Calculated properties

interstitial boron just below the tungsten (110) surface, most stable subsurface site within 2.15 Å of the surface, 1.8 B per nm² by rev-vdW-DF2 => signed vertical distance of B above the clean slab's top atoms -0.78 Å, closest boron–tungsten contact distance 2.00 Å, net Bader charge of B -0.95 e
interstitial B atom just below the stepped (10-15) surface of ruthenium, 1.0 × 10¹⁴ B atoms/cm², most stable position in the 2.15–4.3 Å depth range by rev-vdW-DF2 => signed vertical distance of B above the clean slab's top atoms -5.09 Å, closest boron–ruthenium contact distance 2.02 Å, net Bader charge of B -0.04 e